Computed values

AgCo2O4 in Imma / r2SCAN+U / heat of formation: -0.84 eV atom⁻¹
Y4Co5Ru in C2 / r²SCAN / heat of formation: -0.15 eV atom⁻¹
SnGeSi2 in P-3 / r²SCAN / heat of formation: 0.07 eV atom⁻¹
Co3Pd9Te8 in C2 / r²SCAN / heat of formation: -0.25 eV atom⁻¹
MnAs2O4 in P42/mbc / r²SCAN / heat of formation: -1.48 eV atom⁻¹
Be2(BO3)(NO3) in Pma2 / r²SCAN / heat of formation: -1.95 eV atom⁻¹
K2Hg(TeO3)2 in P-1 / r²SCAN / heat of formation: -1.25 eV atom⁻¹
Sr2YMn2FeO9 in P21/c / r2SCAN+U / heat of formation: -2.64 eV atom⁻¹